Calculated properties

IrRu [P4/mmm] ((001) in-plane biaxial strain of +2.25%, no out-of-plane cell relaxation) was studied in PBEsol, where its min. optical phonon freq. at Γ (imag. as negative) equals 140.6 cm⁻¹.